DFT-PBE predicts that Y2Pt2BiSb (space group R3m, #160) (remark: without LO-TO splitting) has a highest Γ-point phonon frequency of 184 1/cm. DFT-PBE gives PdPtAsI (space group P3m1, #156) a mean atomic volume of 21.8 Å3/atom.